First-principles data

Mg1 Pd2 V1 (P4/mmm) / optB86b-vdW (remark: doubtful) / ⟨v_F⟩: 3.425 10⁵ m/s
CMn2 (P-3m1), on the lattice of CV2 / r2SCAN / lowest Γ-point phonon frequency excluding acoustic modes (imaginary reported as negative): 197.4 cm-1
S6 Sn2 V1 (R3̄) / LDA / density of states N(E) averaged over approximately E_F ± 0.2 eV: 0.418 states/eV per atom
Y4Ru3In (P4/mmm) / r2SCAN+rVV10 / calculated band gap: 0.00 eV